| Compound | Symmetry | System | Functional | Remark | Result |
|---|---|---|---|---|---|
| cubic C | Fd-3m, No. 227 | palladium at an interstitial site | r2SCAN | - | Bader charge on Pd for defect charge state q = 0 0.59 e; Bader charge on Pd for defect charge state q = -1 0.57 e |
| zinc-blende AlAs | F-43m | Pd on Al's site | r2SCAN | - | Bader charge on Pd for defect charge state q = -2 -0.19 e |
| 2H-WS2 | P63/mmc, No. 194 | palladium dopant on a tungsten site | r2SCAN+rVV10 | this charge state isn't settled | Bader charge on Pd for defect charge state q = 0 0.33 e |
| o-HfO2 | Pca21, No. 29 | palladium dopant on a hafnium site | r2SCAN | - | Bader charge on Pd for defect charge state q = +2 1.47 e; Bader charge on Pd for defect charge state q = +1 1.55 e; Bader charge on Pd for defect charge state q = 0 1.50 e; Bader charge on Pd for defect charge state q = -1 1.29 e; Bader charge on Pd for defect charge state q = -3 0.61 e; Bader charge on Pd for defect charge state q = -4 0.10 e |
| bixbyite In2O3 | Ia-3, No. 206 | palladium dopant on an indium site, Wyckoff 8a site, 6-fold coordinated by O, mean neighbour distance 2.18 Å | r2SCAN | - | Bader charge on Pd for defect charge state q = +1 1.51 e |
| GeSi3 | P-4m2 | Pd on Ge's site, an ordered alloy | r2SCAN | may be far off, from a poor partition | Bader charge on Pd for defect charge state q = +1 -0.97 e; Bader charge on Pd for defect charge state q = 0 -1.02 e; Bader charge on Pd for defect charge state q = -1 -1.07 e |
| alpha-SnO | P4/nmm | Pd on Sn's site | r2SCAN+rVV10 | - | Bader charge on Pd for defect charge state q = -2 -0.31 e |
| Pd_ad on free-standing ML InSe | - | - | HSE06 | such sites, shapes and spins missed their lab check | Bader charge of the Pd atom in charge state 0 -0.24 e; total spin magnetisation (q = -1) 1 Bohr magnetons; Pd–Se bond length to the nearest neighbor (q = -1) 2.42 angstrom; vertical height of Pd above the outermost atomic layer of the monolayer, charge state -1 0.11 angstrom; Bader charge of the Pd atom in charge state -1 -0.23 e |